First-principles data

C54 titanium digermanide in Fddd, no. 70, at T = 300 K / r²SCAN / percentage ratio of third-order to harmonic forces under classical thermal sampling 16 / four-phonon scattering as a percentage of all scattering of heat-carrying phonons 6 / percent of lattice heat conduction due to interband phonon tunneling 2
triclinic SnCu2BaSeS3 in P1, no. 1, at T = 300 K / r2SCAN+rVV10 / percentage ratio of third-order to harmonic forces under classical thermal sampling 23 / four-phonon scattering as a percentage of all scattering of heat-carrying phonons 9 / percent of lattice heat conduction due to interband phonon tunneling 9
rhombohedral Ga2MnMgO6 in R3, no. 146, at T = 600 K / r2SCAN+U / percentage ratio of third-order to harmonic forces under classical thermal sampling 19 / four-phonon scattering as a percentage of all scattering of heat-carrying phonons 8 / percent of lattice heat conduction due to interband phonon tunneling 11
Cd2ZnO3 in Imm2, at 300 K / r²SCAN / percentage ratio of third-order to harmonic forces under classical thermal sampling 24 / four-phonon scattering as a percentage of all scattering of heat-carrying phonons 15 / percent of lattice heat conduction due to interband phonon tunneling 2
tetragonal TiPtO4 in I4_1md, no. 109, at T = 300 K / r²SCAN / percentage ratio of third-order to harmonic forces under classical thermal sampling 13 / four-phonon scattering as a percentage of all scattering of heat-carrying phonons 6 / percent of lattice heat conduction due to interband phonon tunneling 4
tetragonal Sc2Ba2O5 in P4/mmm, no. 123, at T = 300 K / r²SCAN / percentage ratio of third-order to harmonic forces under classical thermal sampling 15 / four-phonon scattering as a percentage of all scattering of heat-carrying phonons 18 / percent of lattice heat conduction due to interband phonon tunneling 14
Mo2SeS3 in P-6m2, at 300 K / r2SCAN+rVV10 / percentage ratio of third-order to harmonic forces under classical thermal sampling 12 / four-phonon scattering as a percentage of all scattering of heat-carrying phonons 2 / percent of lattice heat conduction due to interband phonon tunneling 0.00
La3ZnAlS7 in P63, at 300 K / r²SCAN / percentage ratio of third-order to harmonic forces under classical thermal sampling 18 / four-phonon scattering as a percentage of all scattering of heat-carrying phonons 8 / percent of lattice heat conduction due to interband phonon tunneling 11
tetragonal Mg2SeS in P-4m2, no. 115, at T = 300 K / r²SCAN / percentage ratio of third-order to harmonic forces under classical thermal sampling 21 / four-phonon scattering as a percentage of all scattering of heat-carrying phonons 10 / percent of lattice heat conduction due to interband phonon tunneling 0.00
τ-boride Al3Co20B6, at T = 600 K / r²SCAN / percentage ratio of third-order to harmonic forces under classical thermal sampling 23 / four-phonon scattering as a percentage of all scattering of heat-carrying phonons 7 / percent of lattice heat conduction due to interband phonon tunneling 11
triclinic TaY3O7 in P-1, no. 2, at T = 300 K / r²SCAN / percentage ratio of third-order to harmonic forces under classical thermal sampling 14 / four-phonon scattering as a percentage of all scattering of heat-carrying phonons 15 / percent of lattice heat conduction due to interband phonon tunneling 23
hexagonal Fe2Cs3F9 in P6_3/mmc, no. 194, at T = 300 K / r2SCAN+U / percentage ratio of third-order to harmonic forces under classical thermal sampling 23 / four-phonon scattering as a percentage of all scattering of heat-carrying phonons 17 / percent of lattice heat conduction due to interband phonon tunneling 22
triclinic BaGa2GeSe6 (BGGSe) in P1, no. 1, at T = 600 K / r2SCAN+rVV10 / percentage ratio of third-order to harmonic forces under classical thermal sampling 25 / four-phonon scattering as a percentage of all scattering of heat-carrying phonons 21 / percent of lattice heat conduction due to interband phonon tunneling 36
trigonal Sr3TeS2 in P-3m1, no. 164, at T = 600 K / r2SCAN+rVV10 / percentage ratio of third-order to harmonic forces under classical thermal sampling 27 / four-phonon scattering as a percentage of all scattering of heat-carrying phonons 14 / percent of lattice heat conduction due to interband phonon tunneling 6
spinel MgGa2O4 in Fd-3m, at 300 K / r²SCAN / percentage ratio of third-order to harmonic forces under classical thermal sampling 14 / four-phonon scattering as a percentage of all scattering of heat-carrying phonons 3 / percent of lattice heat conduction due to interband phonon tunneling 4
tetragonal SrBaS2 in P4/nmm, no. 129, at T = 600 K / r2SCAN+rVV10 / percentage ratio of third-order to harmonic forces under classical thermal sampling 25 / four-phonon scattering as a percentage of all scattering of heat-carrying phonons 12 / percent of lattice heat conduction due to interband phonon tunneling 6
Cs3TaS4 in Pnma, at 300 K / r2SCAN+rVV10 / percentage ratio of third-order to harmonic forces under classical thermal sampling 20 / four-phonon scattering as a percentage of all scattering of heat-carrying phonons 26 / percent of lattice heat conduction due to interband phonon tunneling 50
rhombohedral ZrIn3Y3Te8 in R-3m, no. 166, at T = 300 K / r2SCAN+rVV10 / percentage ratio of third-order to harmonic forces under classical thermal sampling 22 / four-phonon scattering as a percentage of all scattering of heat-carrying phonons 11 / percent of lattice heat conduction due to interband phonon tunneling 13
tetragonal Cu2CaSrF8 in I-4, no. 82, at T = 300 K / r²SCAN / percentage ratio of third-order to harmonic forces under classical thermal sampling 23 / four-phonon scattering as a percentage of all scattering of heat-carrying phonons 16 / percent of lattice heat conduction due to interband phonon tunneling 32
rhombohedral InSbTe2 in R3m, no. 160, at T = 300 K / r2SCAN+rVV10 / percentage ratio of third-order to harmonic forces under classical thermal sampling 26 / four-phonon scattering as a percentage of all scattering of heat-carrying phonons 19 / percent of lattice heat conduction due to interband phonon tunneling 17
monoclinic Cd2Si2AsP3 in C2, no. 5, at T = 600 K / r²SCAN / percentage ratio of third-order to harmonic forces under classical thermal sampling 24 / four-phonon scattering as a percentage of all scattering of heat-carrying phonons 16 / percent of lattice heat conduction due to interband phonon tunneling 3
rhombohedral InYSe3 in R3m, no. 160, at T = 300 K / r2SCAN+rVV10 / percentage ratio of third-order to harmonic forces under classical thermal sampling 20 / four-phonon scattering as a percentage of all scattering of heat-carrying phonons 11 / percent of lattice heat conduction due to interband phonon tunneling 1
monoclinic ZnCdTeSe in Cc, no. 9, at T = 300 K / r2SCAN+rVV10 / percentage ratio of third-order to harmonic forces under classical thermal sampling 22 / four-phonon scattering as a percentage of all scattering of heat-carrying phonons 17 / percent of lattice heat conduction due to interband phonon tunneling 2
indium monoantimonide-I, at T = 300 K / r2SCAN+rVV10 / percentage ratio of third-order to harmonic forces under classical thermal sampling 20 / four-phonon scattering as a percentage of all scattering of heat-carrying phonons 25 / percent of lattice heat conduction due to interband phonon tunneling 1